{"formula": "low-density non-crystalline SiO2", "case": "reaction Si-O + H2 → Si-H + H-O of one molecule with one Si-O bond, product of attack on Si with 4 O ligands, at one bond of length 1.63 Å selected for a low TS, leaving O attached to 2 Si at 125° relative to the bond", "xc": "r2SCAN+rVV10", "remark": "the glass is a bond-switching model", "Si–O distance (attacked atom to leaving atom) [angstrom]": 2.70, "Si···H separation of the attacked centre and the guest molecule's attacking atom [angstrom]": 1.46, "distance between the attacking H of the molecule and the transferred H [angstrom]": 2.55, "d(O_leaving–H_transferred) [angstrom]": 0.97}
{"formula": "amorphous SiO_x (x = 1.75) in a supercell of composition Si40O70", "case": "reaction Si-O + H2 → Si-H + H-O of one molecule with one Si-O bond, initial state with the molecule next to one representative site: d(Si–O) = 1.62 Å, ∠Si–O–Si = 125°, attacked Si neighbors 4 O, leaving O neighbors 2 Si", "xc": "r2SCAN+rVV10", "remark": "the glass is a bond-switching model", "Si–O distance (attacked atom to leaving atom) [angstrom]": 1.63, "Si···H separation of the attacked centre and the guest molecule's attacking atom [angstrom]": 3.40, "distance between the attacking H of the molecule and the transferred H [angstrom]": 0.74, "d(O_leaving–H_transferred) [angstrom]": 4.09}
{"formula": "amorphous SiOₓ with x = 1.5 (modelled as Si44O66)", "case": "reaction Si-O + HCl → Si-Cl + H-O of one molecule with one Si-O bond, at one 1.63 Å bond picked as typical, with the attacked Si bonded to 4 O, and the leaving O to 2 Si at an angle of 156° to the bond, with the molecule beside it, before it reacts", "xc": "r2SCAN+rVV10", "remark": "the glass is a bond-switching model", "Si–O distance (attacked atom to leaving atom) [angstrom]": 1.62, "r(Si_attacked–Cl_molecule) [angstrom]": 3.61, "separation between the incoming molecule's Cl and the transferred H [angstrom]": 1.30, "d(O_leaving–H_transferred) [angstrom]": 2.95}
{"formula": "ZrSiO4 in the amorphous state", "case": "reaction Si-O + H2 → Si-H + H-O of one molecule with one Si-O bond, initial state with the molecule next to one representative site: d(Si–O) = 1.64 Å, ∠Si–O–Si = 120°, attacked Si neighbors 4 O, leaving O neighbors 2 Si", "xc": "r2SCAN+rVV10", "remark": "a learned potential made the glass", "Si–O distance (attacked atom to leaving atom) [angstrom]": 1.64, "Si···H separation of the attacked centre and the guest molecule's attacking atom [angstrom]": 3.22, "distance between the attacking H of the molecule and the transferred H [angstrom]": 0.74, "d(O_leaving–H_transferred) [angstrom]": 3.12}
{"formula": "amorphous SiO2 with one OH group to six Si (modelled as Si36O75H6)", "case": "reaction Si-OH + HBr → Si-Br + H2O of one molecule with one Si-OH bond, at one 1.61 Å bond picked for a low transition state, with the attacked Si bonded to 4 O, and the leaving O to 1 H and 1 Si at an angle of 125° to the bond, with the molecule beside it, before it reacts", "xc": "r2SCAN+rVV10", "remark": "the glass is a bond-switching model", "Si–O distance (attacked atom to leaving atom) [angstrom]": 1.63, "r(Si_attacked–Br_molecule) [angstrom]": 4.46, "separation between the incoming molecule's Br and the transferred H [angstrom]": 1.44, "d(O_leaving–H_transferred) [angstrom]": 1.97}
{"formula": "porous low-k organosilicate glass (SiCOH) with two methyl groups per three Si atoms (simulated as Si27C18O45H54)", "case": "reaction Si-O + H2S → Si-SH + H-O of one molecule with one Si-O bond, at one 1.63 Å bond picked for a low product, with the attacked Si bonded to 3 O and 1 C, and the leaving O to 2 Si at an angle of 151° to the bond, at the transition state", "xc": "r2SCAN+rVV10", "remark": "the glass is a bond-switching model", "Si–O distance (attacked atom to leaving atom) [angstrom]": 1.87, "r(Si_attacked–S_molecule) [angstrom]": 2.50, "separation between the incoming molecule's S and the transferred H [angstrom]": 1.99, "d(O_leaving–H_transferred) [angstrom]": 1.01}
{"formula": "La2Si2O7 in the amorphous state", "case": "reaction Si-O + NH3 → Si-NH2 + H-O of one molecule with one Si-O bond, at one 1.64 Å bond picked for a low product, with the attacked Si bonded to 4 O, and the leaving O to 1 Si and 2 La at angles of 86° and 165° to the bond, at the transition state", "xc": "r2SCAN+rVV10", "remark": "a learned potential made the glass; other bonds change too", "Si–O distance (attacked atom to leaving atom) [angstrom]": 2.61, "r(Si_attacked–N_molecule) [angstrom]": 1.89, "separation between the incoming molecule's N and the transferred H [angstrom]": 1.03, "d(O_leaving–H_transferred) [angstrom]": 2.11}
{"formula": "phosphorus-doped oxide (PSG) with 1 P per 8 Si (Si32P4O74 cell)", "case": "reaction Si-O + CH3OH → Si-OCH3 + H-O of one molecule with one Si-O bond, initial state with the molecule next to one representative site: d(Si–O) = 1.61 Å, ∠Si–O–Si = 162°, attacked Si neighbors 4 O, leaving O neighbors 2 Si", "xc": "r2SCAN+rVV10", "remark": "the glass is a bond-switching model", "Si–O distance (attacked atom to leaving atom) [angstrom]": 1.62, "r(Si_attacked–O_molecule) [angstrom]": 2.92, "separation between the incoming molecule's O and the transferred H [angstrom]": 0.97, "d(O_leaving–H_transferred) [angstrom]": 3.08}